Calculated properties

Tl₃Hg₄Pd₂Pr (Amm2)
functional: r2SCAN+rVV10
remark: 4f moments left out
magnetic moment: 0.00 μB/atom

BeThC (Cmcm)
functional: r2SCAN+rVV10
magnetic moment: 0.00 μB/atom

SnCu₂Li (P6₃/mmc)
functional: r2SCAN+rVV10
magnetic moment: 0.00 μB/atom

Sr₆Li₁₇Si₇ (Fm3̄m)
functional: DFT (r2SCAN)
magnetic moment: 0.03 μB/atom

InTlCs₂F₆ (Fm3̄m)
functional: hybrid DFT (HSE06)
magnetic moment: 0.00 μB/atom

spinel magnesium scandium selenide (Fd3̄m)
functional: hybrid DFT (HSE06)
magnetic moment: 0.00 μB/atom

Nb6C5 (P3112)
functional: DFT (r2SCAN)
magnetic moment: 0.00 μB/atom

SnTl₂Ca (P4/mmm)
functional: DFT (r2SCAN)
magnetic moment: 0.00 μB/atom

AuRb₄Cl₃ (P4/mmm)
functional: r2SCAN+rVV10
magnetic moment: 0.00 μB/atom

Lu₄S₅ (I4/m)
functional: DFT-PBEsol
magnetic moment: 0.00 μB/atom

AlPt₃KSi (P6̄m2)
functional: DFT-PBE
magnetic moment: 0.00 μB/atom

ZrNa₂TeO₆ (R3̄)
functional: DFT (r2SCAN)
magnetic moment: 0.00 μB/atom

IrMg₆Ge₂H₆ (P3̄m1)
functional: DFT (r2SCAN)
magnetic moment: 0.00 μB/atom

CuKO (Cmcm)
functional: hybrid DFT (HSE06)
magnetic moment: 0.00 μB/atom

TlNa₂BO₃ (P2₁/m)
functional: DFT (r2SCAN)
magnetic moment: 0.00 μB/atom

half-Heusler TiFeTe
functional: DFT (r2SCAN)
magnetic moment: 0.00 μB/atom